Computed values

Within r2SCAN, an In atom (bonded to 5 O; 3.48 Å from the defect) at interstitial H (charge -1; as a hydroxyl; nearest metals Zn at 2.3 Å, Ga at 2.3 Å, In at 2.5 Å, Ga at 2.8 Å and Ga at 3.0 Å) in amorphous oxide with a metal composition of In:Ga:Zn = 1:4:1 (remark: not checked against measurements; a learned potential made the glass; metals trap two of the electrons, and in HSE06 such forms are almost never as stable as charge +1; without the cell's charged background, about 0.2 eV higher per unit of positive charge; with the core hole its sign may differ) is found to have an initial-state chemical shift of the In 1s binding energy from its mean in the defect-free film of -0.13 eV and a ΔEB(In 1s, initial state) with respect to the same site in the defect-free cell of -0.13 eV.

Within r2SCAN, an In atom (bonded to 6 O; 3.84 Å from the defect) at an O vacancy holding two H (charge +2; as one H on metal and a hydroxyl; the missing O was bonded to 1 In and 2 Zn; nearest metals Zn at 1.9 Å, Zn at 2.0 Å, In at 2.1 Å, In at 3.3 Å and Ga at 3.4 Å) in amorphous In-Ga-Zn oxide (In:Ga:Zn = 3:1:2) (remark: not checked against measurements; a learned potential made the glass; without the cell's charged background, about 0.2 eV higher per unit of positive charge; with the core hole its sign may differ) is found to have an initial-state chemical shift of the In 1s binding energy from its mean in the defect-free film of -0.26 eV and a ΔEB(In 1s, initial state) with respect to the same site in the defect-free cell of -0.02 eV.

An In atom (neighbours O at 2.01, 2.07, 2.08 and 2.13 Å; nearest metal In at 3.42 Å; 2.41 Å from the defect) at an O vacancy (charge +2; the missing O was bonded to 4 In; nearest metals In at 2.4 Å, In at 2.4 Å, In at 2.6 Å, In at 2.7 Å and In at 3.6 Å) in amorphous In-Zn mixed oxide with a molar In-to-Zn ratio of 5:1 was studied in r2SCAN (remark: not checked against measurements; a learned potential made the glass; without the cell's charged background, about 0.2 eV higher per unit of positive charge; with the core hole its sign may differ), where its initial-state chemical shift of the In 1s binding energy from its mean in the defect-free film equals 0.46 eV and its ΔEB(In 1s, initial state) with respect to the same site in the defect-free cell equals 0.52 eV.

An In atom (bonded to 6 O; 3.49 Å from the defect) at interstitial H (charge -1; as H on metal; nearest metals Zn at 1.7 Å, Zn at 1.8 Å, Zn at 2.4 Å, Zn at 3.0 Å and Zn at 3.3 Å) in amorphous In-Zn mixed oxide with a molar In-to-Zn ratio of 1:3 was studied in r2SCAN (remark: not checked against measurements; a learned potential made the glass; it may ionize in a larger cell; usually not the lowest form at this charge; without the cell's charged background, about 0.2 eV higher per unit of positive charge; with the core hole its sign may differ), where its initial-state chemical shift of the In 1s binding energy from its mean in the defect-free film equals -0.04 eV and its ΔEB(In 1s, initial state) with respect to the same site in the defect-free cell equals -0.03 eV.

An In atom (bonded to 5 O; to 6 O without the defect; 2.17 Å from the defect) at an O vacancy (charge +2; the missing O was bonded to 2 In and 1 Zn; nearest metals In at 2.2 Å, In at 2.3 Å, Zn at 2.5 Å, Zn at 2.9 Å and Ga at 3.5 Å) in amorphous oxide with a metal composition of In:Ga:Zn = 2:1:2 was studied in r2SCAN (remark: not checked against measurements; a learned potential made the glass; without the cell's charged background, about 0.2 eV higher per unit of positive charge; with the core hole its sign may differ), where its initial-state chemical shift of the In 1s binding energy from its mean in the defect-free film equals 0.42 eV and its ΔEB(In 1s, initial state) with respect to the same site in the defect-free cell equals 0.99 eV.

Within r2SCAN, an In atom (bonded to 5 O and 1 H; to 5 O without the defect; 1.88 Å from the defect) at interstitial H (charge -1; as H on metal; nearest metals Ga at 1.8 Å, In at 1.9 Å, Ga at 2.5 Å, Ga at 2.9 Å and Ga at 3.1 Å) in amorphous In-Ga mixed oxide with a molar In-to-Ga ratio of 2:1 (remark: not checked against measurements; a learned potential made the glass; usually not the lowest form at this charge; without the cell's charged background, about 0.2 eV higher per unit of positive charge; with the core hole its sign may differ) is found to have an initial-state chemical shift of the In 1s binding energy from its mean in the defect-free film of 0.25 eV and a ΔEB(In 1s, initial state) with respect to the same site in the defect-free cell of -0.33 eV.

An In atom (bonded to 6 O; 3.47 Å from the defect) at interstitial H (charge -1; as a hydroxyl; nearest metals Zn at 2.5 Å, In at 2.6 Å, In at 2.6 Å, Ga at 2.6 Å and In at 2.9 Å) in amorphous In-Ga-Zn oxide (In:Ga:Zn = 3:1:1) was studied in r2SCAN (remark: not checked against measurements; a learned potential made the glass; metals trap two of the electrons, and in HSE06 such forms are almost never as stable as charge +1; includes a lasting rearrangement of the glass; without the cell's charged background, about 0.2 eV higher per unit of positive charge; with the core hole its sign may differ), where its initial-state chemical shift of the In 1s binding energy from its mean in the defect-free film equals -0.11 eV and its ΔEB(In 1s, initial state) with respect to the same site in the defect-free cell equals 0.08 eV.

An In atom (bonded to 5 O; 3.29 Å from the defect) at an O vacancy holding two H (charge +2; as one H on metal and a hydroxyl; the missing O was bonded to 3 Ga; nearest metals Ga at 1.9 Å, Ga at 2.0 Å, Ga at 2.4 Å, In at 3.3 Å and Ga at 3.3 Å) in amorphous In-Ga mixed oxide with a molar In-to-Ga ratio of 1:1 was studied in r2SCAN (remark: not checked against measurements; a learned potential made the glass; without the cell's charged background, about 0.2 eV higher per unit of positive charge; with the core hole its sign may differ), where its initial-state chemical shift of the In 1s binding energy from its mean in the defect-free film equals 0.12 eV and its ΔEB(In 1s, initial state) with respect to the same site in the defect-free cell equals -0.03 eV.